1. La3CoAl3Sn2 (P31m), neutral Al vacancy, 27-atom cell: mBEEF DOS near EF (about ±0.4 eV) 0.494 states/eV per atom
2. monoclinic Zr₂Mo₃Si₄ (P2₁/c), (0 1 0) surface plane, t_film = 6.7 Å: r²SCAN+SOC E_vac − EF 3.65 eV
3. monoclinic ordered In₀.₃₇₅Ga₀.₃₇₅Al₀.₂₅N (Pm), neutral V_{N} center (site 2 of 8), 32-site supercell, all Δμ = 0 relative to the elemental phases: r²SCAN defect formation energy 3.47 eV
4. monoclinic RhMnSe₄ (P2/m), ultrathin sheet, 1-layer: LDA magnetization M 0.49 μ_B/atom
5. tetragonal TaPt₉Cu₂ (P4/mmm), Mo_{Ta} center, on 1 of 4 sublattice sites: PET-OMAD-S (machine-learned potential) substitution energy E_sub 2.03 eV
6. Y2InSn2 (P4/mbm), (100) surface, 7.7 Å film: PBEsol E_surf 0.86 J/m^2
7. tetragonal Sr₂AgZn (P4/mmm), neutral V_{Zn} center, 32-site supercell, all Δμ = 0 relative to the elemental phases: r²SCAN defect formation energy 0.48 eV
8. tetragonal LiPdH (P4/mmm), (1 1 0) surface plane, t_film = 15.6 Å: HSE06 (remark: doubtful: it includes the strain energy of another functional's geometry) E_surf 0.89 J/m^2
9. Sr2VN3 (C2/c), (001) surface, 6.1 Å film: PBEsol electron affinity χ 2.14 eV
10. hexagonal LuTeH (P-6m2), (11-20) surface plane, t_film = 3.9 Å: HSE06 electron affinity χ 4.65 eV
11. monoclinic Y₂OS₂ (P2₁/c), (0 0 1) surface plane, t_film = 13.4 Å: HSE06 IP 6.69 eV
12. β-KP2SbSe6 (P21), Sr substituting for K, 1 in 4: r²SCAN+rVV10 total spin magnetic moment of the cell 1 Bohr magnetons, largest local magnetic moment (spin contribution) 0.319 Bohr magnetons
13. monoclinic Pt₄AuSn (P2₁/m), (0 0 1) surface plane, t_film = 6.9 Å: r²SCAN DOS near EF (about ±0.2 eV) 0.886 states/eV per atom
14. wurtzite gallium nitride (P6₃mc), Te_{Ga} center, on 1 of 18 sublattice sites: r²SCAN substitution energy E_sub 7.19 eV
15. TlTaF6 (R-3), neutral H interstitial, 32-atom cell: PBEsol maximum host-atom displacement 0.881 Å
16. rhombohedral BiSbSeTe₂ (R-3m): r²SCAN+D4 hole effective mass mh* harmonically averaged over directions 0.171 m₀
17. InCrS3, Sb substituting for S (next to 1 Cr and 2 In) in a sheet, 1 in 12: r²SCAN (remark: doubtful: the moment doesn't fit the electron count, so bands are partly filled on this k-mesh) calculated gap between the highest occupied and lowest unoccupied levels 0.000 eV, calculated largest Eg near the Fermi energy 0.420 eV
18. orthorhombic TiTaRuCo (Pmmm), Pd_{Co} center, on 1 of 8 sublattice sites: HSE06 DOS near EF (about ±0.4 eV) 0.335 states/eV per atom, spin polarization near EF 24.72 %, total spin magnetic moment of the cell 14.75 Bohr magnetons, largest local magnetic moment (spin contribution) 1.880 Bohr magnetons
19. tetragonal VSiSb (P4/nmm), neutral Si_{Sb} center, 24-atom supercell: PBEsol+DMFT maximum long-time d-shell magnetic moment in the paramagnetic phase 0.181 Bohr magnetons, maximum instantaneous local moment of a d shell 1.860 Bohr magnetons
20. monoclinic BaCaCoN₂ (C2/m): PBEsol DOS near EF (about ±0.4 eV) 0.566 states/eV per atom, spin polarization near EF -40.34 %, G_VRH 24.72 GPa, Young's modulus E in the Hill approximation 65.20 GPa, largest local magnetic moment (spin contribution) 0.751 Bohr magnetons, Hill-averaged Poisson ratio 0.319
21. tetragonal V₈O (P4₂/mnm): PBEsol bulk modulus B 215 GPa
22. monoclinic Y₆As₅Bi (C2/m): r²SCAN volume per atom 25.8 Å³ per atom
23. La4Cu3S4O4 (Fmm2), neutral La interstitial, 30-atom cell, from the pure elements: HSE06 (remark: doubtful: it includes the strain energy of another functional's geometry) defect formation energy -1.99 eV
24. MoAlSb, slab cut parallel to the (100) plane, thickness of about 9 Å, with substitution of the outermost Al by Tl: HSE06 E_vac − EF 4.08 eV